Calculated properties

With LDA, we obtain for arsenic sulfoiodide (P3m1, trigonal) (on the lattice of SbSI) a computed E_gap of 1.30 eV.

With B1WC, we obtain for lanthanum copper oxytelluride (P4/nmm, tetragonal) a computed E_gap of 2.25 eV. Measurements on it find a band gap of 2.3 eV (ZrCuSiAs type, direct).

With r²SCAN+D4, we obtain for CsK2AsO4 (I-42m, tetragonal) a computed E_gap of 4.31 eV.

Calculations on Ta4Cu3AgAl4 (P2/m, monoclinic) with HSEsol yield a computed E_gap of 0.00 eV.

Calculations on La2GaFeO6 (R-3) with PBE0 (remark: not the ground state) yield a computed E_gap of 4.17 eV.

With TASK, we obtain for B2PAs (I-42d, tetragonal) a computed E_gap of 1.49 eV.

Calculations on Ba2ZnO2Br2 (C2/m, monoclinic) with RS-DDH yield a computed E_gap of 6.21 eV.

With PBEsol, we obtain for Cs2K2GaI5 (C2) a computed E_gap of 3.11 eV.